Simulation summary

crystal & symmetry & theory & average QTAIM atomic volume of Mg [Å3] & average QTAIM atomic volume of Pt [Å3] \\
\hline
Mg4Pt & Pbam & r2SCAN & 10.8 & 60.0 \\